DFT results

Formula	Symmetry	Case	Functional	Total spin magnetic moment of the cell [Bohr magnetons]	Largest on-site spin moment [Bohr magnetons]
O$_{8}$ScTa$_{2}$Y	P2	point defect $\mathrm{F_{O}}$ (next to 2 Ta and 1 Y), with 12.5% fluorine	DFT-r2SCAN	1	0.132